{"compound": "zinc blende cuprous chloride", "experiment": "formation enthalpy -134.7 kJ/mol, or -0.698 eV/atom (zincblende, 298 K)", "method": "SCAN", "remark": "doubtful: it includes the strain energy of another functional's geometry", "heat of formation [eV/atom]": -0.53}
{"compound": "Cd₃Se₂Te (112̄0)", "space_group": "P3m1", "system": "6.6 Å thick layer", "method": "HSEsol", "electron affinity (EA) [eV]": 3.82}
{"compound": "PdNiSi₂ (0 0 1)", "space_group": "P2₁/m", "system": "5.8 Å thick layer", "method": "PBEsol", "N(E) within ~0.2 eV of E_F [states/eV per atom]": 0.510}
{"compound": "GaAlSe3", "space_group": "R32", "method": "PBE", "unit-cell edge length a [Å]": 6.528, "unit cell dimension c [Å]": 17.65, "theoretical density [g cm⁻³]": 5.104, "nearest-neighbor distance averaged over all atoms [Å]": 2.560, "mean interatomic distance between gallium and its 6 nearest neighbouring atoms [Å]": 2.635}
{"compound": "CrCS", "space_group": "Pmn21", "system": "neutral C vacancy, 24-atom cell", "method": "PBEsol", "maximum displacement of a host atom from its unrelaxed position [Å]": 1.255}
{"compound": "ThNi (1 0 0)", "space_group": "Pnma", "system": "20.8 Å thick layer", "method": "r2SCAN", "specific surface energy [J/m2]": 1.52}
{"compound": "manganese(II) tungstate (MnWO₄)", "space_group": "P2/c", "system": "(0 0 1) facet, 10.0 Å thick layer", "method": "SCAN", "electron affinity (EA) [eV]": 4.29}
{"compound": "WMoB₄ (112̄0)", "space_group": "R3m", "system": "6.0 Å thick layer", "method": "PBE", "N(E) within ~0.2 eV of E_F [states/eV per atom]": 0.419}